Calculated properties

According to r²SCAN+rVV10, C9H7N3O (C2/c, #15) has a mh* (3° from c) of 12 m_0.

At the DFT-r2SCAN level, Ca2SiO4 (P21/m, #11) shows a hole mass mh at 2 degrees from [101] of 1.5 m_0 and a hole effective mass along the b axis of 3.3 m_0.

At the r²SCAN+U level, PtCrTaO6 (P42nm, #102) shows a m* of holes parallel to the (001) plane of 5.8 m_0 and a c-axis hole mass mh,c of 6.0 m_0.

At the r²SCAN+rVV10 level, C6H2N14O4 (P21/c) shows a mh* (7° from c) of 3.4 m_0, a m* of holes at 7° from the normal to (100) of 4.3 m_0 and a hole effective mass along the b axis of 5.2 m_0.

At the r²SCAN+rVV10 level, C12H24HgI2O6 (C2/m, #12) shows a mh* (10° from c) of 3.3 m_0, a m* of holes at 10° from the normal to (100) of 16 m_0 and a hole effective mass along the b axis of 47 m_0.

According to DFT-r2SCAN, TlNbTeO6 (Ima2, #46) has a c-axis hole mass mh,c of 1.5 m_0, a hole effective mass along the b axis of 4.9 m_0 and an effective hole mass parallel to a of 8.7 m_0.

At the r²SCAN+rVV10 level, PaCl4F (I4/m, #87) shows a m* of holes parallel to the (001) plane of 4.6 m_0 and a c-axis hole mass mh,c of 5.7 m_0.

According to DFT-r2SCAN, NaAsTeO6 (P-31c, #163) has a m* of holes parallel to the (001) plane of 10 m_0 and a c-axis hole mass mh,c of 5.1 m_0.